First-principles data

Calculations on orthorhombic Mg<sub>6</sub>HgO<sub>7</sub> (Immm) with DFT (r2SCAN) yield a formation energy of -2.55 eV/atom.
Calculations on Sr2H2BrI (P4mm) with DFT (r2SCAN) yield a formation energy of -1.56 eV/atom.
With DFT (r2SCAN), we obtain for tetragonal CoRh<sub>3</sub>Si<sub>8</sub> (P422) a formation energy of -0.33 eV/atom.
With PET-OMAD-S (machine-learned potential), we obtain for CaCu4In (F-43m) a formation energy of -0.18 eV/atom.
Calculations on tetragonal LaNiRuGe<sub>2</sub> (I-4m2) with MACE-MPA-0 (machine-learned potential) yield a formation energy of -0.66 eV/atom.
With mBEEF, we obtain for orthorhombic Hf<sub>2</sub>TiZr<sub>6</sub>Ag<sub>3</sub> (Cmmm) a formation energy of -0.11 eV/atom.
Calculations on Heusler HfPd<sub>2</sub>Sn with BEEF-vdW yield a formation energy of -0.66 eV/atom.
With PET-OMAD-S (machine-learned potential), we obtain for tetragonal ordered In<sub>0.5</sub>Ga<sub>0.5</sub>Sb (P4/nmm) a formation energy of 0.02 eV/atom.
Calculations on Ba2Y2Li3Ag (I4mm) with WC (remark: doubtful: it includes the strain energy of another functional's geometry) yield a formation energy of 0.04 eV/atom.
With DFT (PBEsol), we obtain for tetragonal V<sub>4</sub>RhAu<sub>3</sub> (I4/mmm) a formation energy of -0.09 eV/atom.
Calculations on Ti2RuZn (P4/mmm) with AM05 yield a formation energy of -0.47 eV/atom.
With MS2, we obtain for rhombohedral RbRhS<sub>2</sub> (R-3m) (remark: doubtful: it includes the strain energy of another functional's geometry) a formation energy of -0.84 eV/atom.